{"compound": "Ag3Te2", "space_group": "P-42_1m", "method": "PET-OMAD-S (machine-learned potential)", "bulk modulus B0 [GPa]": 53}
{"compound": "YSrO", "space_group": "C2/m", "method": "PBEsol", "remark": "without LO-TO splitting", "highest optical phonon frequency at Γ [cm⁻¹]": 515}